Simulation summary

YAu3Si2 (P6/mmm) by hybrid DFT (HSE06) (remark: without LO-TO splitting) → highest Γ-point phonon frequency 311 cm^-1